According to PBEsol, Zn3S2Te (space group I-4m2) (remark: without LO-TO splitting) has a top optical phonon of 303 cm-1.